Computed values

Crystal; Space group; System; Theory; Remark; Result
pristine Ru(0001); -; ordered monolayer of the carboxylic acid C11H5F17O2 (R-COOH → RCOO* + ½ H2, R = 1H,1H,2H,2H-perfluorodecyl), areal density 2.27 nm⁻², 1-molecule supercell; optB88-vdW on rev-vdW-DF2 geometries; not checked against measurements; reaction energy per molecule (from the uncoated surface and the gas, negative if favourable) -2.29 eV
N/Ti-terminated TiN(100) with adsorbed TiH(NH)F; -; -; rev-vdW-DF2; -; "Ti-H bond length within the adsorbate 1.79 Å; Ti-N bond length within the adsorbate 1.82 Å; N-H bond length within the adsorbate 1.02 Å"
bare W(110) versus amorphous Si3N4 with 4.3 F and 4.3 NH per nm²; -; "initial uptake of tetrakis(dimethylamido)hafnium after the inhibitor (dimethylamino)trimethylsilane (100 Pa; a layer with a one-molecule gap in each cell wherever it stays), p_precursor = 10 Pa"; transition-state theory on optB88-vdW//r2SCAN+rVV10 (no better than guessing on published processes); "r2SCAN+rVV10 missed its lab check on sticking probabilities; first steps on ideal surfaces, not a film's selectivity; one patch of a glass that a learned potential made; the slab has a lower form; this approach missed its lab check on selectivity; uptake on W(110) may be too high"; log10 of the uptake rate on W(110) over that on fluorinated Si3N4 (150 °C) 0.3
diamond-cubic Ge; Fd-3m; interstitial C; DD-RSH-CAM; "an unsure finite-size correction; a lower state may be missing; spin-orbit coupling matters here, and is left out; a charge may not be stable; this method missed its lab check"; "transition level above valence band (+1/0) 0.27 eV; transition level below conduction band (+1/0) 0.44 eV; transition level above valence band (0/-1) 0.41 eV; transition level below conduction band (0/-1) 0.31 eV"